Simulation summary

Task: estimate the optB88-vdW result for SnZnLi2S4 (I-4).
Answer: hole effective mass (harmonic mean over directions) 0.603 m₀

Task: estimate the DFT (PBEsol) result for Ti2ZrBa3O9 (P4/mmm) (-2.4% biaxial strain parallel to (001)).
Answer: conduction-band effective mass 0.60 m₀

Q: What does PET-OMat-S (machine-learned potential) give for fcc Ti?
A: The Hill shear modulus is 34.36 GPa, the E_VRH is 90.96 GPa, the single-crystal elastic constant C11 is 116.5 GPa, the single-crystal elastic constant C12 is 70.60 GPa, the single-crystal elastic constant C44 is 45.04 GPa and the Hill-averaged Poisson ratio is 0.324.
In experiments on Ti (P63/mmc), the Poisson's ratio is 0.34 (>99% pure). In experiments on Ti (α (hcp), P63/mmc), the shear modulus is 42 GPa (polycrystal, 298 K). In experiments on Ti (α, hcp, P63/mmc), the Young's modulus is 116 GPa (annealed).

Task: estimate the DFT-LDA result for Al2InYN4 (C2/m).
Answer: theoretical electronic band gap 1.85 eV

Task: estimate the revPBE result for a two-dimensional (2D) nanosheet of SnTiS4 (isotropic in-plane strain of -1.5%).
Answer: DOS near EF (about ±0.2 eV) 0.116 states/eV per atom

Q: What does DFT-LDA give for a two-dimensional (2D) nanosheet of TlF (remark: doubtful)?
A: The hole effective mass (harmonic mean over directions) is 1.374 m₀.

Q: What does r2SCAN meta-GGA give for MnCdSe2 (P3m1) (remark: not the ground state)?
A: The total magnetic moment per atom is 1.25 Bohr magnetons per atom.

Q: What does HSE06 hybrid DFT give for Sn3CdPb2Te6 (P4/mmm) (under uniaxial strain of +1% in the [110] direction, other dimensions fixed)?
A: The theoretical electronic band gap is 0.00 eV.

Task: estimate the r2SCAN meta-GGA result for BaGa2 (P4/nmm).
Answer: DOS near EF (about ±0.2 eV) 0.286 states/eV per atom, Hill shear modulus 19.60 GPa, E_VRH 47.73 GPa, single-crystal elastic constant C11 62.03 GPa, single-crystal elastic constant C12 14.19 GPa and single-crystal elastic constant C13 19.52 GPa

Task: estimate the r2SCAN meta-GGA result for InSc5N6 (P2/m).
Answer: lowest ω_opt(Γ) (< 0 if imaginary) 128.4 cm-1

Q: What does DFT (PBEsol) give for W4VN5 (P-6m2)?
A: The DOS near EF (about ±0.2 eV) is 0.455 states/eV per atom.

Task: estimate the PW91 result for NiRuGeSi (P21).
Answer: atomic volume 13.1 Å³/atom